Q: What does SOGGA give for InGaSe3(010) surface (Cc) (17.9 Å film)?
A: The ionization energy is 5.7 eV.

Q: What does DFT (PBEsol) give for Sn_Nb in NbPO5 (P4/nmm) (1 in 4)?
A: The substitution energy is 6.3 eV.

Q: What does r2SCAN+D3(BJ) give for Pd substituting for Au in Mg2AuAg (Fm-3m) (1 in 16) (remark: doubtful)?
A: The density of states within about 0.4 eV of the Fermi level is 0.246 states/eV per atom.

Q: What does HISS give for a (10-10) film of Y3PdAl3Si2 (about 12 Å thick (on the ordered crystal's own axes), with Gd for the outermost Y)?
A: The work function is 2.8 eV.

Q: What does HSE12 give for neutral v_S (site 1 of 8) in SnNb2MoS8 (P3m1) (36-atom cell)?
A: The net spin moment of the cell is 3.007 μB and the largest spin moment on one atom is 0.634 μB.

Q: What does DFT (PBEsol) give for MgPt2Zn2Ga2 (R-3m)?
A: The computed band gap is 0.0 eV.

Q: What does hybrid DFT (HSE06) give for Sc6PtTe2(10-10) surface (P-62m) (13.4 Å film)?
A: The computed band gap is 0.0 eV.

Task: estimate the hybrid DFT (HSE06) result for neutral v_Mo (site 4 of 7) in Ti3Mo13 (Amm2) (32-atom cell, Ti-rich) (remark: doubtful: it includes the strain energy of another functional's geometry).
Answer: formation energy 4.2 eV